{"formula": "Cd5 S3 Te2", "sg": "I-4m2", "case": "-2.25% axial strain along [001] at fixed cross-section", "xc": "rev-vdW-DF2", "ΔE vs. the undeformed cell [meV/atom]": 2.503, "σ (uniaxial, tension positive) [GPa]": -1.217}
{"formula": "Cu3 S2 Ta1 Te2", "sg": "Cmm2", "case": "uniaxial [010] strain of +1.5%", "xc": "DFT (r2SCAN)", "lattice constant a [Å]": 7.953, "unit-cell parameter b [Å]": 8.422, "cell length c [Å]": 5.677, "ρ [g/cm³]": 6.033, "mean NN distance [Å]": 2.396, "minimum distance from S to its nearest neighbors [Å]": 2.305}
{"formula": "MoNiCu intermetallic", "sg": "P-6m2", "xc": "DFT (PBEsol)", "electronic density of states near the Fermi level (within about 0.2 eV) [states/eV per atom]": 0.385, "mean magnitude of the group velocity on the Fermi surface [10⁵ m/s]": 4.613, "VRH shear modulus G [GPa]": 111.3, "modulus of elasticity (Hill average) [GPa]": 289.2, "C11 [GPa]": 416.9, "C12 [GPa]": 168.8}
{"formula": "Mg6 S1 Se5", "sg": "P-62m", "xc": "DFT (PBEsol)", "static dielectric constant": 15.4}
{"formula": "strontium gold antimonide (Sr2AuSb)", "sg": "Fm-3m", "xc": "DFT (r2SCAN)", "VRH shear modulus G [GPa]": 24.25, "modulus of elasticity (Hill average) [GPa]": 60.79, "C11 [GPa]": 88.50, "C12 [GPa]": 17.37, "C44 [GPa]": 18.69}
{"formula": "C2 Li1 Lu1 O6", "sg": "R-3", "xc": "r2SCAN+D4", "enthalpy of formation [eV atom⁻¹]": -2.33}
{"formula": "Ge1 O8 Sn3", "sg": "Pmmm", "xc": "PET-OMat-S (machine-learned potential)", "directionally averaged lattice thermal conductivity κ_L at room temperature [W m⁻¹ K⁻¹]": 16.17, "κ_l,avg (300 K, no isotope scattering) [W m⁻¹ K⁻¹]": 16.66}
{"formula": "B3 BeTe", "case": "(110) biaxial strain, ε = +2.4%", "xc": "DFT (r2SCAN)", "ρ [g/cm³]": 4.814, "mean NN distance [Å]": 2.466, "minimum distance from Te to its nearest neighbors [Å]": 2.466, "largest Te–ligand distance in the first coordination shell [Å]": 2.501, "(110) out-of-plane strain [%]": -0.994, "experiment": "unstrained BeTe (zincblende, F-43m): density = 5.09 g/cm³ (calculated density)"}